DFT results

[r²SCAN] CsGaP2 (#4), temperature: 900, carriers: holes, doping: 19: thermoelectric power factor (PF) anisotropy ratio, best/worst axis, with hole doping optimized for the best axis (AMSET, T = 900 K) = 7.5, maximum p-type thermoelectric figure of merit at 900 K (assumed κ_L) = 0.82, hole deformation potential = 1.7 eV, high-frequency dielectric constant used as input to AMSET = 6.6, AMSET input static dielectric constant ε_0 = 9.4, effective polar optical phonon energy = 18 meV